tetragonal Sr3Lu2O5Te in P4/mmm by PBEsol (remark: without LO-TO splitting) -> highest-frequency Γ mode without LO–TO splitting 706 cm⁻¹
orthorhombic ordered Sr0.75Ca0.25O in Cmmm by r2SCAN (remark: without LO-TO splitting) -> highest-frequency Γ mode without LO–TO splitting 464 cm⁻¹